Computed values

crystal	space group	system	theory	remark	result	experiment
Ca₃VN₃	Cmcm	substitutional lead on the vanadium site, 1 in 4	DFT-HSE06	-	calculated max. energy gap near EF 0.736 eV; calculated ε(lowest unoccupied) − ε(highest occupied) 0.736 eV; total spin magnetic moment of the cell 1 Bohr magnetons	-
wurtz-stannite Cu₂CdSiS₄	-	substitutional antimony on the silicon site, 1 in 4	r2SCAN0	doubtful	calculated max. energy gap near EF 1.605 eV	undoped Cu2CdSiS4 (orthorhombic, Pmn21): band gap = 2.45 eV
Cd₂Zn₂S₃Te	Pm	neutral sulfur vacancy (site 1 of 3), 32-atom cell	DFT-HSE06	-	calculated max. energy gap near EF 2.212 eV; calculated ε(lowest unoccupied) − ε(highest occupied) 2.212 eV	-
BaSrBiSbO₆	R3	substitutional germanium on the bismuth site, 1 in 4	DFT-HSE06	doubtful: a hybrid seldom loses a moment, so this one has probably kept a false state from its start	calculated max. energy gap near EF 1.440 eV; calculated ε(lowest unoccupied) − ε(highest occupied) 0.000 eV; total spin magnetic moment of the cell 0.000 Bohr magnetons; maximum local spin moment 0.000 Bohr magnetons	-
Sr2HgP2	Cmc21	Na substituting for Sr (5-fold site), 5% Na	DFT-HSE06	-	calculated max. energy gap near EF 1.034 eV; calculated ε(lowest unoccupied) − ε(highest occupied) 0.000 eV	-
cubic gadolinium sesquioxide	-	substitutional cadmium on the gadolinium site (site 2 of 2), 1 in 16	DFT-HSE06	-	calculated max. energy gap near EF 3.938 eV; total spin magnetic moment of the cell 104 Bohr magnetons; maximum local spin moment 6.935 Bohr magnetons	undoped Gd2O3 (Ia-3): band gap = 5.2 eV
CaInO₂Cl	C2/m	substitutional titanium on the indium site, 1 in 6	DFT-HSE06	-	calculated max. energy gap near EF 4.169 eV; calculated ε(lowest unoccupied) − ε(highest occupied) 0.000 eV	-
MgPb₃S₂Se₂	R3m	substitutional bismuth on the lead site (next to 6 S), 1 in 12	DFT-HSE06	-	calculated max. energy gap near EF 0.592 eV; calculated ε(lowest unoccupied) − ε(highest occupied) 0.000 eV	-